1. Ca$_2$P$_2$S$_6$ in P2$_1$/c: r2SCAN meta-GGA theoretical density 2.50 g/cc, E$_{hull}$ (compound itself excluded from the hull) -126 meV per atom, E$_{coh}$ 4.11 eV/atom
2. HgIn$_2$O$_4$ in Fd$\bar{3}$m: r2SCAN, of the electrons alone, at long wavelengths refractive index 2.363, birefringence δ 0.000
3. KVBr6 in I-4: r2SCAN, of the electrons alone, at long wavelengths birefringence δ 0.510, refractive index 2.900
4. CsCl-type LuPd in Pm$\bar{3}$m: phonons alone in r2SCAN, at 300 K r2SCAN electron mean free path at 300 K 10.9 nm
5. ordered Sn$_{0.5}$Ge$_{0.5}$Se in Pmc2$_1$: r2SCAN, of the electrons alone birefringence δ 0.208, refractive index 3.774
6. K$_2$O$_3$Th in C2/c: HSE06 hybrid DFT computed VBM–CBM gap 5.3 eV
7. BrCl$_2$ScY in C2/m: r2SCAN, of the electrons alone birefringence δ 0.817, refractive index 2.474
8. YCuTe2 in P3m1: a calculation of effective masses (r2SCAN on HSE06's structure, without spin-orbit coupling) minimum eigenvalue of the hole effective-mass tensor 0.30 m0, m$_h$* along the heaviest direction 0.71 m0, density of states effective mass of holes m$_{dh}$ 1.25 m0, VB1–VB2 splitting at the VBM 0.01 eV, minimum energy spacing between the highest and second-highest valence bands near the band edge 0.00 eV
9. monoclinic AsSi: r2SCAN+rVV10 theoretical density 3.74 g/cc, E$_{hull}$ (compound itself excluded from the hull) -35 meV per atom, E$_{coh}$ 4.05 eV/atom [observed: density = 3.76 g/cm³]
10. Se$_2$W in P$\bar{6}$m2: r2SCAN+rVV10 magnetic moment per atom 0.0 μB per atom
11. Li6Zr4S11 in C2/m: HSE06 hybrid DFT computed smallest direct band-gap energy E$_g$,dir 2.16 eV
12. N$_2$Pa in Fm$\bar{3}$m: PBEsol with the coupling to phonons γ 10.47 mJ/(mol K²)
13. PtSSn in Pmn2$_1$: r2SCAN meta-GGA computed VBM–CBM gap 0.0 eV
14. BaTl$_6$ in R$\bar{3}$m: r2SCAN meta-GGA computed VBM–CBM gap 0.0 eV
15. Ga$_3$Ti$_2$ in P4/m: r2SCAN meta-GGA computed VBM–CBM gap 0.0 eV
16. S$_2$SeZr in P2$_1$/m: derived from perturbation theory for the dielectric response (r2SCAN) in-plane birefringence Δn 0.090